Simulation summary

With r2SCAN+rVV10, we obtain for K3CeU2Te6 (C2/m) a 3p-projected electron count per K site in the occupied bands of 6.0, a band center ε_3p − E_VBM of occupied K states of -14.76 eV, a 5d-projected electron count per Ce site in the occupied bands of 1.8, a 4f-projected electron count per Ce site in the occupied bands of 1.2, a band center ε_4f − E_VBM of occupied Ce states of -0.54 eV and a 6d-projected electron count per U site in the occupied bands of 2.0. With DFT-r2SCAN, we obtain for La2PdPt3Ga4 (P-4m2) a 5d-projected electron count per Pt site in the occupied bands of 8.9, a mean energy of the filled platinum 5d states measured from the Fermi level of -3.57 eV, a 4s-projected electron count per Ga site in the occupied bands of 1.2, a mean energy of the filled gallium 4s states measured from the Fermi level of -6.73 eV, a 4p-projected electron count per Ga site in the occupied bands of 2.1 and a mean energy of the filled gallium 4p states measured from the Fermi level of -3.10 eV. Calculations on BaLaMnN₄ (P2₁/m, No. 11) with DFT-r2SCAN yield a 5p-projected electron count per Ba site in the occupied bands of 5.9, a band center ε_5p − E_VBM of occupied Ba states of -11.66 eV, a 5d-projected electron count per La site in the occupied bands of 1.4, a band center ε_5d − E_VBM of occupied La states of -2.36 eV, a 4f-projected electron count per La site in the occupied bands of 0.2 and a band center ε_4f − E_VBM of occupied La states of -1.26 eV. With DFT-r2SCAN, we obtain for Au₂In₃ (P6₃/mmc, No. 194) a 5d-projected electron count per Au site in the occupied bands of 9.6, a mean energy of the filled gold 5d states measured from the Fermi level of -5.10 eV, a 5s-projected electron count per In site in the occupied bands of 1.3, a mean energy of the filled indium 5s states measured from the Fermi level of -5.33 eV, a 5p-projected electron count per In site in the occupied bands of 2.0 and a mean energy of the filled indium 5p states measured from the Fermi level of -3.49 eV. With r2SCAN+rVV10, we obtain for Na₂AcPaSe₄ (P2/m, No. 10) a 4p-projected electron count per Se site in the occupied bands of 4.7 and a mean energy of the filled selenium 4p states measured from the Fermi level of -3.82 eV. With DFT-r2SCAN, we obtain for La₂SiP₄ (P2₁/m, No. 11) a 5d-projected electron count per La site in the occupied bands of 1.9, a 4f-projected electron count per La site in the occupied bands of 0.2, a mean energy of the filled lanthanum 4f states measured from the Fermi level of -1.46 eV, a 3p-projected electron count per Si site in the occupied bands of 2.4, a 3p-projected electron count per P site in the occupied bands of 3.7 and a mean energy of the filled phosphorus 3p states measured from the Fermi level of -2.37 eV. With DFT-r2SCAN, we obtain for CsAsOF₄ (P2₁/c, No. 14) a 2p-projected electron count per O site in the occupied bands of 4.9, a band center ε_2p − E_VBM of occupied O states of -1.76 eV, a 2p-projected electron count per F site in the occupied bands of 5.6 and a band center ε_2p − E_VBM of occupied F states of -2.97 eV. With DFT-r2SCAN, we obtain for SrPtNpO₆ (P3̄1c, No. 163) a 2p-projected electron count per O site in the occupied bands of 4.7 and a band center ε_2p − E_VBM of occupied O states of -3.08 eV. With DFT-r2SCAN, we obtain for ScAsS (Pnma) a 3d-projected electron count per Sc site in the occupied bands of 1.7, a 4s-projected electron count per As site in the occupied bands of 1.7, a band center ε_4s − E_VBM of occupied As states of -10.71 eV, a 4p-projected electron count per As site in the occupied bands of 3.4, a band center ε_4p − E_VBM of occupied As states of -3.29 eV and a 3p-projected electron count per S site in the occupied bands of 4.8. Calculations on ThPuO₄ (R3̄m, No. 166) with r2SCAN+U yield a 5f-projected electron count per Pu site in the occupied bands of 4.7, a band center ε_5f − E_VBM of occupied Pu states of -1.26 eV, a 2p-projected electron count per O site in the occupied bands of 4.7 and a band center ε_2p − E_VBM of occupied O states of -2.44 eV. With DFT-r2SCAN, we obtain for Hf₃TaB₄ (Pm, No. 6) a 5d-projected electron count per Hf site in the occupied bands of 3.0, a mean energy of the filled hafnium 5d states measured from the Fermi level of -2.43 eV, a 5d-projected electron count per Ta site in the occupied bands of 3.8, a mean energy of the filled tantalum 5d states measured from the Fermi level of -2.49 eV, a 2p-projected electron count per B site in the occupied bands of 2.6 and a mean energy of the filled boron 2p states measured from the Fermi level of -3.61 eV. Calculations on CsPbScCl6 (P312) with r2SCAN+rVV10 yield a 5p-projected electron count per Cs site in the occupied bands of 6.0, a band center ε_5p − E_VBM of occupied Cs states of -6.27 eV, a 6s-projected electron count per Pb site in the occupied bands of 2.0, a band center ε_6s − E_VBM of occupied Pb states of -5.57 eV, a 6p-projected electron count per Pb site in the occupied bands of 1.2 and a 3d-projected electron count per Sc site in the occupied bands of 1.5. Calculations on Sc₄GeCl₆ (Pbam, No. 55) with r2SCAN+rVV10 yield a 3p-projected electron count per Cl site in the occupied bands of 5.5 and a mean energy of the filled chlorine 3p states measured from the Fermi level of -5.92 eV. With r2SCAN+rVV10, we obtain for La₂PS (R3̄m, No. 166) a 5d-projected electron count per La site in the occupied bands of 2.0, a 4f-projected electron count per La site in the occupied bands of 0.2, a mean energy of the filled lanthanum 4f states measured from the Fermi level of -2.47 eV, a 3p-projected electron count per P site in the occupied bands of 3.8, a mean energy of the filled phosphorus 3p states measured from the Fermi level of -2.58 eV and a 3p-projected electron count per S site in the occupied bands of 4.6. Calculations on CsInCl₄ (I4₁/a, No. 88) with r2SCAN+rVV10 yield a 5p-projected electron count per Cs site in the occupied bands of 6.0, a band center ε_5p − E_VBM of occupied Cs states of -5.44 eV, a 5s-projected electron count per In site in the occupied bands of 0.8, a band center ε_5s − E_VBM of occupied In states of -5.75 eV, a 5p-projected electron count per In site in the occupied bands of 1.3 and a 3p-projected electron count per Cl site in the occupied bands of 5.5. With r2SCAN+rVV10, we obtain for SrLa₅Bi₆ (C2/m, No. 12) a 5d-projected electron count per La site in the occupied bands of 2.0, a 4f-projected electron count per La site in the occupied bands of 0.1, a mean energy of the filled lanthanum 4f states measured from the Fermi level of -0.68 eV, a 6s-projected electron count per Bi site in the occupied bands of 1.7, a mean energy of the filled bismuth 6s states measured from the Fermi level of -9.75 eV and a 6p-projected electron count per Bi site in the occupied bands of 3.9. With DFT-r2SCAN, we obtain for Sm₂Mo₄O₁₅ (P1̄, No. 2) a 5d-projected electron count per Sm site in the occupied bands of 1.1, a band center ε_5d − E_VBM of occupied Sm states of -2.92 eV, a 4d-projected electron count per Mo site in the occupied bands of 3.4, a band center ε_4d − E_VBM of occupied Mo states of -3.75 eV, a 2p-projected electron count per O site in the occupied bands of 4.7 and a band center ε_2p − E_VBM of occupied O states of -2.04 eV. With DFT-r2SCAN, we obtain for KTl3(SeO3)2 (C2/m) a 3p-projected electron count per K site in the occupied bands of 6.0, a band center ε_3p − E_VBM of occupied K states of -12.26 eV, a 6s-projected electron count per Tl site in the occupied bands of 1.8, a band center ε_6s − E_VBM of occupied Tl states of -3.33 eV, a 6p-projected electron count per Tl site in the occupied bands of 0.7 and a band center ε_6p − E_VBM of occupied Tl states of -3.07 eV. Calculations on GdAg₃Br₆ (C2, No. 5) with r2SCAN+rVV10 yield a 4d-projected electron count per Ag site in the occupied bands of 9.9, a band center ε_4d − E_VBM of occupied Ag states of -2.37 eV, a 5d-projected electron count per Gd site in the occupied bands of 1.7, a 4f-projected electron count per Gd site in the occupied bands of 7.1, a band center ε_4f − E_VBM of occupied Gd states of -4.94 eV and a 4p-projected electron count per Br site in the occupied bands of 5.4. Calculations on CaAgSb (P6̄2m, No. 189) with DFT-r2SCAN yield a 4d-projected electron count per Ag site in the occupied bands of 9.9, a mean energy of the filled silver 4d states measured from the Fermi level of -5.36 eV, a 5s-projected electron count per Sb site in the occupied bands of 1.7, a mean energy of the filled antimony 5s states measured from the Fermi level of -10.03 eV, a 5p-projected electron count per Sb site in the occupied bands of 4.6 and a mean energy of the filled antimony 5p states measured from the Fermi level of -2.97 eV. With DFT-r2SCAN, we obtain for La₃Ag₂Au (P4/mmm, No. 123) a 5d-projected electron count per Au site in the occupied bands of 9.5 and a mean energy of the filled gold 5d states measured from the Fermi level of -4.88 eV. With DFT-r2SCAN, we obtain for LiCdRuF₆ (P3̄1c, No. 163) a 4d-projected electron count per Cd site in the occupied bands of 10, a band center ε_4d − E_VBM of occupied Cd states of -7.92 eV, a 4d-projected electron count per Ru site in the occupied bands of 6.0, a band center ε_4d − E_VBM of occupied Ru states of -2.34 eV, a 2p-projected electron count per F site in the occupied bands of 5.7 and a band center ε_2p − E_VBM of occupied F states of -5.38 eV. With DFT-r2SCAN, we obtain for La₃Rh₄Bi₂Sb₂ (P3̄m1, No. 164) a 5d-projected electron count per La site in the occupied bands of 2.1, a mean energy of the filled lanthanum 5d states measured from the Fermi level of -2.33 eV, a 4f-projected electron count per La site in the occupied bands of 0.2, a mean energy of the filled lanthanum 4f states measured from the Fermi level of -1.54 eV, a 4d-projected electron count per Rh site in the occupied bands of 8.5 and a mean energy of the filled rhodium 4d states measured from the Fermi level of -1.96 eV. With DFT-r2SCAN, we obtain for ordered Cs₀.₂₅Na₀.₇₅Li₃GeO₄ (I4/m, No. 87) a 5p-projected electron count per Cs site in the occupied bands of 5.9, a band center ε_5p − E_VBM of occupied Cs states of -6.33 eV, a 4s-projected electron count per Ge site in the occupied bands of 0.5, a band center ε_4s − E_VBM of occupied Ge states of -5.86 eV, a 4p-projected electron count per Ge site in the occupied bands of 1.0 and a band center ε_4p − E_VBM of occupied Ge states of -3.13 eV.